First-principles data

an isolated pair of neutral F and Si atoms, lowest electronic state found, relative to the separate atoms
functional: scalar-relativistic r2SCAN
remark: not checked against measurements
interaction energy ΔE_int at 1.4 Å: -5.122 eV

an isolated pair of neutral He and Bi atoms, lowest electronic state found, relative to the separate atoms
functional: scalar-relativistic Hartree-Fock
remark: not checked against measurements; lacks spin-orbit coupling, which matters here
interaction energy ΔE_int at 1.2 Å: 14.17 eV
interaction energy ΔE_int at 1.3 Å: 9.957 eV
interaction energy ΔE_int at 1.4 Å: 7.232 eV
interaction energy ΔE_int at 1.5 Å: 5.457 eV
interaction energy ΔE_int at 1.6 Å: 4.293 eV
interaction energy ΔE_int at 1.8 Å: 3.013 eV

hydrogen–neon neutral-atom pair in isolation, lowest-lying state found, measured from the free-atom dissociation limit
functional: scalar-relativistic CCSD(T)
remark: not checked against measurements
interaction energy ΔE_int at 0.25 Å: 168.4 eV
interaction energy ΔE_int at 0.3 Å: 109.5 eV
interaction energy ΔE_int at 0.35 Å: 73.22 eV
interaction energy ΔE_int at 0.4 Å: 50.11 eV
interaction energy ΔE_int at 0.45 Å: 35.08 eV
interaction energy ΔE_int at 0.5 Å: 25.14 eV

chromium–iridium neutral-atom pair in isolation, lowest-lying state found, measured from the free-atom dissociation limit
functional: scalar-relativistic ωB97M-V
remark: not checked against measurements; lacks spin-orbit coupling, which matters here
interaction energy ΔE_int at 1.6 Å: 3.194 eV
interaction energy ΔE_int at 1.8 Å: -0.213 eV
interaction energy ΔE_int at 2 Å: -1.276 eV

chromium–tungsten neutral-atom pair in isolation, lowest-lying state found, measured from the free-atom dissociation limit
functional: scalar-relativistic PBE0
remark: not checked against measurements
interaction energy ΔE_int at 0.7 Å: 661.8 eV
interaction energy ΔE_int at 0.8 Å: 368.4 eV
interaction energy ΔE_int at 0.9 Å: 209.4 eV

fluorine–xenon neutral-atom pair in isolation, lowest-lying state found, measured from the free-atom dissociation limit
functional: scalar-relativistic LDA
remark: not checked against measurements
interaction energy ΔE_int at 0.2 Å: 8753.4 eV
interaction energy ΔE_int at 0.25 Å: 5388.6 eV
interaction energy ΔE_int at 0.3 Å: 3563.8 eV
interaction energy ΔE_int at 0.35 Å: 2484.4 eV
interaction energy ΔE_int at 0.4 Å: 1776.3 eV
interaction energy ΔE_int at 0.45 Å: 1284.0 eV

arsenic–lanthanum neutral-atom pair in isolation, lowest-lying state found, measured from the free-atom dissociation limit
functional: scalar-relativistic ωB97M-V
remark: not checked against measurements
interaction energy ΔE_int at 0.7 Å: 882.7 eV
interaction energy ΔE_int at 0.8 Å: 530.5 eV
interaction energy ΔE_int at 0.9 Å: 330.0 eV
interaction energy ΔE_int at 1 Å: 214.7 eV
interaction energy ΔE_int at 1.1 Å: 143.9 eV
interaction energy ΔE_int at 1.2 Å: 97.37 eV

scandium–titanium neutral-atom pair in isolation, lowest-lying state found, measured from the free-atom dissociation limit
functional: scalar-relativistic MP2
remark: not checked against measurements; less sure, as one determinant describes the pair poorly
interaction energy ΔE_int at 2 Å: 0.939 eV

beryllium–vanadium neutral-atom pair in isolation, lowest-lying state found, measured from the free-atom dissociation limit
functional: scalar-relativistic MP2
remark: not checked against measurements
interaction energy ΔE_int at 0.07 Å: 11605.4 eV
interaction energy ΔE_int at 0.1 Å: 6848.9 eV
interaction energy ΔE_int at 0.125 Å: 4820.2 eV
interaction energy ΔE_int at 0.15 Å: 3567.8 eV
interaction energy ΔE_int at 0.2 Å: 2127.0 eV
interaction energy ΔE_int at 0.25 Å: 1345.0 eV

an isolated pair of neutral Ar and Sb atoms, lowest electronic state found, relative to the separate atoms
functional: scalar-relativistic Hartree-Fock
remark: not checked against measurements
interaction energy ΔE_int at 0.25 Å: 9573.7 eV
interaction energy ΔE_int at 0.3 Å: 6384.6 eV
interaction energy ΔE_int at 0.35 Å: 4316.0 eV
interaction energy ΔE_int at 0.4 Å: 3037.0 eV
interaction energy ΔE_int at 0.45 Å: 2212.3 eV
interaction energy ΔE_int at 0.5 Å: 1660.0 eV

technetium–cadmium neutral-atom pair in isolation, lowest-lying state found, measured from the free-atom dissociation limit
functional: scalar-relativistic Hartree-Fock
remark: not checked against measurements
interaction energy ΔE_int at 0.35 Å: 8243.6 eV
interaction energy ΔE_int at 0.4 Å: 5650.0 eV
interaction energy ΔE_int at 0.45 Å: 4031.1 eV
interaction energy ΔE_int at 0.5 Å: 2978.9 eV
interaction energy ΔE_int at 0.6 Å: 1711.9 eV
interaction energy ΔE_int at 0.7 Å: 998.1 eV

an isolated pair of neutral Cr and Cu atoms, lowest electronic state found, relative to the separate atoms
functional: scalar-relativistic MP2
remark: not checked against measurements; less sure, as one determinant describes the pair poorly
interaction energy ΔE_int at 1 Å: 74.76 eV
interaction energy ΔE_int at 1.1 Å: 46.40 eV
interaction energy ΔE_int at 1.4 Å: 12.01 eV
interaction energy ΔE_int at 1.6 Å: 4.635 eV

hydrogen–iron neutral-atom pair in isolation, lowest-lying state found, measured from the free-atom dissociation limit
functional: scalar-relativistic Hartree-Fock
remark: not checked against measurements
interaction energy ΔE_int at 0.25 Å: 396.8 eV
interaction energy ΔE_int at 0.3 Å: 261.5 eV
interaction energy ΔE_int at 0.35 Å: 176.9 eV
interaction energy ΔE_int at 0.4 Å: 122.7 eV
interaction energy ΔE_int at 0.45 Å: 87.11 eV
interaction energy ΔE_int at 0.5 Å: 63.30 eV

krypton–iridium neutral-atom pair in isolation, lowest-lying state found, measured from the free-atom dissociation limit
functional: scalar-relativistic ωB97M-V
remark: not checked against measurements
interaction energy ΔE_int at 0.8 Å: 591.3 eV
interaction energy ΔE_int at 0.9 Å: 364.9 eV
interaction energy ΔE_int at 1 Å: 228.1 eV

an isolated pair of neutral Cl and Ti atoms, lowest electronic state found, relative to the separate atoms
functional: scalar-relativistic Hartree-Fock
remark: not checked against measurements
interaction energy ΔE_int at 0.5 Å: 828.2 eV
interaction energy ΔE_int at 0.6 Å: 499.3 eV
interaction energy ΔE_int at 0.7 Å: 317.1 eV
interaction energy ΔE_int at 0.8 Å: 196.1 eV
interaction energy ΔE_int at 0.9 Å: 121.4 eV
interaction energy ΔE_int at 1 Å: 78.73 eV

magnesium–silicon neutral-atom pair in isolation, lowest-lying state found, measured from the free-atom dissociation limit
functional: scalar-relativistic PBE0
remark: not checked against measurements
interaction energy ΔE_int at 2.4 Å: -1.096 eV

an isolated pair of neutral Pt atoms, lowest electronic state found, relative to the separate atoms
functional: scalar-relativistic PBE0
remark: not checked against measurements
interaction energy ΔE_int at 0.45 Å: 7959.6 eV
interaction energy ΔE_int at 0.5 Å: 5526.3 eV
interaction energy ΔE_int at 0.6 Å: 2841.1 eV
interaction energy ΔE_int at 0.7 Å: 1575.9 eV
interaction energy ΔE_int at 0.8 Å: 910.4 eV
interaction energy ΔE_int at 0.9 Å: 540.7 eV

nickel–palladium neutral-atom pair in isolation, lowest-lying state found, measured from the free-atom dissociation limit
functional: scalar-relativistic LDA
remark: not checked against measurements
interaction energy ΔE_int at 0.7 Å: 567.2 eV
interaction energy ΔE_int at 0.8 Å: 328.7 eV
interaction energy ΔE_int at 0.9 Å: 198.6 eV
interaction energy ΔE_int at 1 Å: 121.9 eV
interaction energy ΔE_int at 1.1 Å: 74.68 eV
interaction energy ΔE_int at 1.2 Å: 45.18 eV

carbon–cesium neutral-atom pair in isolation, lowest-lying state found, measured from the free-atom dissociation limit
functional: scalar-relativistic r2SCAN
remark: not checked against measurements
interaction energy ΔE_int at 0.15 Å: 10719.1 eV
interaction energy ΔE_int at 0.2 Å: 6190.8 eV
interaction energy ΔE_int at 0.25 Å: 3832.4 eV
interaction energy ΔE_int at 0.3 Å: 2526.6 eV
interaction energy ΔE_int at 0.35 Å: 1761.9 eV
interaction energy ΔE_int at 0.4 Å: 1278.0 eV

an isolated pair of neutral Kr and Pt atoms, lowest electronic state found, relative to the separate atoms
functional: scalar-relativistic r2SCAN
remark: not checked against measurements
interaction energy ΔE_int at 0.35 Å: 9567.5 eV
interaction energy ΔE_int at 0.4 Å: 6591.0 eV
interaction energy ΔE_int at 0.45 Å: 4646.5 eV
interaction energy ΔE_int at 0.5 Å: 3302.3 eV
interaction energy ΔE_int at 0.6 Å: 1749.6 eV
interaction energy ΔE_int at 0.7 Å: 1005.4 eV

an isolated pair of neutral He and Mn atoms, lowest electronic state found, relative to the separate atoms
functional: scalar-relativistic LDA
remark: not checked against measurements
interaction energy ΔE_int at 3.25 Å: 0.002 eV

an isolated pair of neutral N and Na atoms, lowest electronic state found, relative to the separate atoms
functional: scalar-relativistic Hartree-Fock
remark: not checked against measurements
interaction energy ΔE_int at 0.07 Å: 10042.4 eV
interaction energy ΔE_int at 0.1 Å: 5975.4 eV
interaction energy ΔE_int at 0.125 Å: 4191.9 eV
interaction energy ΔE_int at 0.15 Å: 3084.8 eV
interaction energy ΔE_int at 0.2 Å: 1862.9 eV
interaction energy ΔE_int at 0.25 Å: 1233.1 eV

beryllium–chromium neutral-atom pair in isolation, lowest-lying state found, measured from the free-atom dissociation limit
functional: scalar-relativistic PBE0
remark: not checked against measurements
interaction energy ΔE_int at 0.7 Å: 84.27 eV
interaction energy ΔE_int at 0.8 Å: 49.57 eV
interaction energy ΔE_int at 0.9 Å: 29.89 eV
interaction energy ΔE_int at 1 Å: 19.01 eV
interaction energy ΔE_int at 1.1 Å: 13.05 eV
interaction energy ΔE_int at 1.2 Å: 9.223 eV

an isolated pair of neutral Ar and Fe atoms, lowest electronic state found, relative to the separate atoms
functional: scalar-relativistic Hartree-Fock
remark: not checked against measurements
interaction energy ΔE_int at 1.8 Å: 5.061 eV
interaction energy ΔE_int at 2 Å: 2.888 eV
interaction energy ΔE_int at 2.2 Å: 1.791 eV
interaction energy ΔE_int at 2.4 Å: 1.167 eV
interaction energy ΔE_int at 2.6 Å: 0.782 eV
interaction energy ΔE_int at 2.8 Å: 0.528 eV